First-principles data

- MgTiN2 (R-3m): DD-r²SCANH bandgap difference (lowest direct − fundamental, DD-r2SCANH) 1.15 eV
- CaLa2Te4 (I-42d): DD-RSH-CAM with spin-orbit coupling calculated DD-RSH-CAM direct–fundamental gap difference E_g,dir − E_g 0.01 eV
- Hf2Zr2O (P4/mmm): r²SCAN volumetric mass density 9.99 g/cc, signed distance to the hull of all other phases (positive above) 54 meV per atom, density of states at the Fermi energy 0.67 per eV per atom
- Zn3BeO4 (I-42m): a calculation of effective masses (r²SCAN on HSE06's structure, without spin-orbit coupling) VB1–VB2 splitting at the VBM 0.00 eV
- Cu3ScSe3 (R-3): r²SCAN volume 18 A^3/atom
- K12Au5Bi (Immm): r²SCAN (remark: the magnetic order is undecided) magnetic moment per atom 0.1 Bohr magnetons per atom
- WTeS (P-3m1): r²SCAN+rVV10 κ_L along the highest-κ direction at 300 K (r2SCAN, BTE) 41.83 W m⁻¹ K⁻¹
- copper metavanadate (P-1): r²SCANh calculated band gap 2.8 eV